According to vdW-DF2, Sr2ZnGeN [P21/m] has a density of states within about 0.2 eV of the Fermi level of 0.570 states/eV per atom.
According to r²SCAN, tetragonal CuWBa2O6 [I4/mmm] ((001) in-plane biaxial strain of +1%) has a lattice constant a of 5.611 Å, a lattice constant c of 8.645 Å, a density of 7.540 g/cm³, a mean distance to the nearest neighbour of 2.119 Å, a shortest distance from Cu to its first shell of neighbours of 2.022 Å and a longest distance from Cu to its first shell of neighbours of 2.022 Å.
At the TM level, monoclinic Co2PdCuO4 [P2/m] shows a density of states within about 0.2 eV of the Fermi level of 0.261 states/eV per atom.
At the PBEsol+D3 level, KLiMg3O4 [Cm] (remark: doubtful: it includes the strain energy of another functional's geometry) shows a formation energy of -2.4 eV per atom.
At the HSE06+D3(BJ) level, triclinic C8H6I4 [P-1] (remark: doubtful) shows an electron effective mass of 5.70 electron masses.
At the MS0 level, tetragonal lithium iron(III) oxide [I4_1/amd] (↑↑ spin arrangement) (remark: doubtful: the cells may be in different spin or electronic states, so their differences needn't come from the stated change) shows a density of states within about 0.4 eV of the Fermi level of 0.659 states/eV per atom and a largest spin moment on one atom of 2.928 μB. As measured, LiFeO2 (tetragonal, I41/amd) has an ordered moment of 4.5 μB (for Fe, 77 K).
According to GGA-PBEsol, cubic MnNaRbH6 [F-43m] (remark: without LO-TO splitting) has a highest zone-center phonon of 1709 cm⁻¹.
According to HSE, hexagonal manganese disulfide [P6_3mc] (collinear uudd ordering) has a magnetic moment of 0.0 μB per atom.
At the GGA-PBEsol level, LuBiC3N6 [R3] shows a volume of 16 Å³ per atom.
According to GGA-PBEsol, In4NSb3 [I222] (at 2 GPa) has a longest distance from Sb to its first shell of neighbours of 3.266 Å and a change in volume of -3.333 %.
According to GGA-PBEsol, rhombohedral CoRhTiGe [R3m] ((0001) in-plane biaxial strain of -1.6%) has a volume of 13 Å³ per atom.
According to GGA-PBEsol, cubic GaZn3Ni4Mn4Nb4 [P-43m] has a density of 8.839 g/cm³, a mean distance to the nearest neighbour of 2.547 Å, a lattice constant a of 5.898 Å and a mean distance from the Zn site to its 8 nearest neighbours of 2.553 Å.